[HSE06 hybrid DFT] Zn4SSeTe2 [Cm, No. 8], uniaxial strain ε = -3% along [010]: a-axis lattice constant = 13.79 Å, lattice parameter b = 4.021 Å, unit cell dimension c = 7.257 Å, theoretical density = 5.249 g/cm3, average nearest-neighbor distance = 2.452 Å, shortest center-to-vertex distance in the Te coordination polyhedron = 2.583 Å
[DFT (PBEsol)] TaAgCo4 [F-43m, No. 216]: enthalpy of formation = -0.03 eV per atom
[HSE06+BSE] KLi6BiO6 [R-3m]: lowest direct exciton binding energy = 0.999 eV
[r2SCAN+D3(BJ)] Ti4ZrS5Se5 [P3m1]: mean atomic volume = 21.2 Å³ per atom
[r2SCAN meta-GGA] TaTiCN [R3m, No. 160]: theoretical density = 10.17 g/cm3, average nearest-neighbor distance = 2.161 Å, a-axis lattice constant = 3.081 Å, unit cell dimension c = 15.18 Å, average distance from the Ta site to its 6 nearest neighbors = 2.194 Å
[optB88-vdW] La2SnSe4 [C2/m, No. 12]: harmonic average of the effective mass of holes over crystal directions = 0.670 m_0
[r2SCAN meta-GGA] AuCuGa2O4 [P-6m2, No. 187]: harmonic average of the effective mass of holes over crystal directions = 0.469 m_0
[DFT (PBEsol)] TlTaF6 [R-3, No. 148] (remark: doubtful): harmonic average of the effective mass of holes over crystal directions = 0.916 m_0
[DFT (PBEsol)] TlNiF6 [R-3, No. 148]: total magnetic moment per atom = 0.12 Bohr magnetons per atom
[HSE06 hybrid DFT] Sc4InN5 [I4/m, No. 87]: calculated band gap = 1.99 eV
[DFT (PBEsol)] SiGe7 [P-4m2, No. 115], uniaxial strain ε = -3% along [110]: energy difference ΔE with respect to the unstrained lattice = 5.930 meV per atom, applied uniaxial stress (σ > 0 for tension) = -2.626 GPa
[HSE06 hybrid DFT] CuAgCoBr4 [I-4, No. 82], under uniaxial strain of +3% in the [110] direction, other dimensions fixed: lowest optical-branch frequency at the BZ center (negative for an imaginary mode) = 36.02 cm⁻¹
[SevenNet-0 (machine-learned potential)] CdHgZn2Se4 [R3m, No. 160] (remark: without LO-TO splitting): highest Γ-point phonon frequency = 202 cm⁻¹
[evGW0@r2SCAN] AlBiO3 [C2/m, No. 12], ε_biax = +2% in the (001) plane: calculated minimum direct band gap = 4.843 eV
[r2SCAN meta-GGA] Na3TaSe3S [Cm, No. 8]: lowest optical-branch frequency at the BZ center (negative for an imaginary mode) = 38.24 cm⁻¹
[r2SCAN meta-GGA] CaTiN2 [Pmmn, No. 59]: enthalpy of formation = -1.68 eV per atom
[r2SCAN meta-GGA] Ru5PtAl6 [C2/m]: mean atomic volume = 13.3 Å³ per atom
[HSE06 hybrid DFT] BaPdZn2 [R-3m], +1.2% biaxial strain in the (0001) plane (remark: without LO-TO splitting): highest Γ-point phonon frequency = 154 cm⁻¹
[DFT (PBEsol)] Ir3Rh [Pm-3m, No. 221]: lowest optical-branch frequency at the BZ center (negative for an imaginary mode) = 140.5 cm⁻¹
[DFT (PBEsol)] In2GaAl2N5 [I-4m2, No. 119]: bulk modulus B = 170 GPa
[HSE12s] In2B2P3As [P-4m2]: elastic stiffness coefficient c44 = 44.94 GPa, polycrystalline Poisson's ratio ν (Hill average) = 0.284, Vickers hardness (empirical model) = 7.767 GPa, polycrystalline longitudinal elastic wave velocity v_l = 5.969 km/s, isotropic aggregate V_S = 3.280 km/s, θ_D from the mean sound velocity = 413.9 K
[DFT (PBEsol)] CaIrAs [P-6m2, No. 187]: (ρλ)_ab = 7.881 10⁻¹⁶ Ω m², ρλ figure of merit for c-axis transport = 27.10 10⁻¹⁶ Ω m²
[HSE06 hybrid DFT] Ta2Nb4Mo3W3 [I4/mmm, No. 139]: isotropic aggregate V_S = 2.156 km/s, θ_D from the mean sound velocity = 284.6 K
[vdW-DF-cx] ScGaAl [P4/nmm]: enthalpy of formation = -0.52 eV per atom
[MS-B86bl] MgTi2B6 [P6/mmm, No. 191]: enthalpy of formation = -0.71 eV per atom
[HSEsol] TaPt2 [Immm, No. 71]: lowest optical-branch frequency at the BZ center (negative for an imaginary mode) = 114.1 cm⁻¹
[optB88-vdW] HfTe [P63mc] (remark: doubtful: the k-mesh, or the interpolation on it, may be too coarse): near-Fermi-level density of states (DOS, window half-width ≈ 0.2 eV) = 0.678 states/eV per atom, avg. Fermi velocity v_F = 1.705 10⁵ m/s
[r2SCAN meta-GGA] Hg2AgAlTe4 [I-42m, No. 121]: harmonic average of the effective mass of holes over crystal directions = 0.133 m_0, shear modulus (VRH average) = 15.56 GPa, isotropic Young's modulus in the Voigt–Reuss–Hill (VRH) scheme = 41.67 GPa, elastic stiffness coefficient c11 = 56.80 GPa, elastic stiffness coefficient c12 = 36.39 GPa
[HSE06 hybrid DFT] In4AlPAs4 [Imm2], at 1.5 GPa (remark: without LO-TO splitting): highest Γ-point phonon frequency = 364 cm⁻¹
[HSE06 hybrid DFT] TaW5 [Cmmm, No. 65], uniaxial strain ε = -3.6% along [001]: lowest optical-branch frequency at the BZ center (negative for an imaginary mode) = 149.1 cm⁻¹
[MS-PBEl] PtS (platinum monosulfide) [P42/mmc, No. 131], ε_biax = -1.5% in the (100) plane: energy difference ΔE with respect to the unstrained lattice = 8.553 meV per atom, mean in-plane stress (negative in compression) = -4.956 GPa
[DFT (PBEsol)] ScInS2 [P63/mmc, No. 194]: mean atomic volume = 21.4 Å³ per atom